Q: What does DD-r²SCAN give for the P-vacancy pair (P_Si–V_O) in alpha-quartz O2Si (P3_221) (net spin 1 μB at charge 0 and 0 μB at charge -1, in a metastable form at charge -1)?
A: The generalised configuration coordinate offset ΔQ between the 0 and -1 charge states is 3.05 amu^½ Å and the peak atomic displacement for the 0/-1 charge-state pair is 0.35 Å.

Task: estimate the HSE result for Ru on Al's site in α-Al2O3 (R-3c) (net spin 1 μB at charge -2 and 2 μB at charge -3, in a metastable form at charge -2) (remark: one charge is never the lowest (negative U)).
Answer: generalised configuration coordinate offset ΔQ between the -2 and -3 charge states 4.02 amu^½ Å and peak atomic displacement for the -2/-3 charge-state pair 0.33 Å

Task: estimate the HISS result for P on O's site in InGaZnO4 (P2/m) (with its cations ordered, on the O site with 2 Ga + 2 Zn neighbours at a mean 2.03 Å, net spin 0 μB at charge +1 and 1 μB at charge 0, in a metastable form at charge +1) (remark: one charge is never the lowest (negative U)).
Answer: generalised configuration coordinate offset ΔQ between the +1 and 0 charge states 8.14 amu^½ Å and peak atomic displacement for the +1/0 charge-state pair 0.71 Å

Q: What does r²SCAN give for the Sc-vacancy pair (Sc_Ga–V_Ga) in hexagonal GaN (net spin 1 μB at charge -2 and 0 μB at charge -3)?
A: The generalised configuration coordinate offset ΔQ between the -2 and -3 charge states is 1.45 amu^½ Å and the peak atomic displacement for the -2/-3 charge-state pair is 0.09 Å.